Crystal, Symmetry, Theory, Remark, Highest-frequency Γ mode without LO–TO splitting [cm^-1]
BaCaSn2O6, Amm2, rigid-ion Morse (force field), without LO-TO splitting, 786